Calculated properties

According to r2SCAN, Ga₅NPAs₃ (space group P1) (ordering with P1 symmetry, 45% of pairs unlike) has a volume of 19.5 Å³ per atom.